{"compound": "Y6AsP4Bi", "space_group": "C2/m", "system": "+0.8% strain applied along the [001] axis", "method": "HSE06", "near-Fermi-level density of states (DOS, window half-width ≈ 0.4 eV) [states/eV per atom]": 0.080}
{"compound": "Y-Pd-Mg compound Y3Pd2Mg4", "space_group": "C2/m", "method": "r2SCAN", "near-Fermi-level density of states (DOS, window half-width ≈ 0.2 eV) [states/eV per atom]": 0.532}
{"compound": "Ga3Se2S", "space_group": "P3m1", "system": "(0001)-plane biaxial strain: +0.75%", "method": "PBEsol+D3(BJ)", "direction-averaged hole mass mh (harmonic mean) [m₀]": 0.200, "strain energy [meV atom⁻¹]": 0.827, "mean in-plane stress (negative in compression) [GPa]": 0.919}
{"compound": "CuBC4N4", "space_group": "P-43m", "method": "LAK", "theoretical smallest valence-to-conduction band gap at the same k-point [eV]": 3.491}